DFT results

Crystal  Symmetry  Functional  Result
YMgSi2O5N  C2, No. 5  DFT (r2SCAN)  net magnetic moment 0.00 μB per atom
Fe2GaAs2  Pm  DFT (r2SCAN)  formation energy 0.04 eV per atom
ordered Ta0.2Nb0.8Cd  Amm2, No. 38  DFT (r2SCAN)  resistivity at 300 K of a square wire 8 nm wide in r2SCAN 38.3 μΩ cm
ordered AgCu2TaTe0.5Se3.5  Cm, No. 8  r2SCAN+rVV10  volume 24.6 Å³ per atom